Calculated properties

| Formula | Space group | System | measured | Theory | Remark | net spin moment [μB per atom] |
|---|---|---|---|---|---|---|
| MnTi2Ca2O8 | #12 | biaxial ε_∥ = +2%, (001) plane | - | LDA | - | 0.2 |
| HgFe6O8 | #225 | - | - | PBE+U | - | 1.5 |
| cubic Heusler Mn3Ge | - | - | Mn3Ge (D0_22, I4/mmm): saturation moment per atom = 0.23 μB (298 K, composition Mn3.4Ge) | AM05 | doubtful | 0.3 |
| MnGa4 | Im-3m | -1.2% biaxial strain in the (001) plane | - | GGA-PBEsol | - | 0.0 |
| GdCs3Cl6 | #225 | - | - | PBE+U | - | 0.7 |
| Li2VTe2 | P-4m2 | - | - | r²SCAN | - | 0.6 |
| AuTi | #221 | same cell size and shape as TiPd | - | GGA-PBEsol | - | 0.2 |
| La2NiSiO6 | P4/mmm | at 6 GPa | - | GGA-PBEsol | - | 0.1 |